Computed values

## Zn monomer on Al(111), adsorbed without reacting with the surface
r²SCAN+rVV10 results
remark: this method missed its lab check
−E_ads, relative to the free atom (positive for stable adsorption): 0.95 eV

## HF* → F* + H* on Si-terminated tetragonal WSi2(112) with 16.9 F/nm² precoverage, lateral cell area: 1.24 nm²
harmonic transition-state theory on r²SCAN+rVV10//rev-vdW-DF2 results
remark: the same calculation in rev-vdW-DF2 missed its lab check on clean surfaces' barriers; the surface itself rearranges; the layer has a lower arrangement that the search missed; may include a further rebuilding of the surface
lg(k_fwd/s⁻¹) at 200 °C: 4.9
lg(k_fwd/s⁻¹) at 300 °C: 6.0
lg(k_fwd/s⁻¹) at 400 °C: 6.7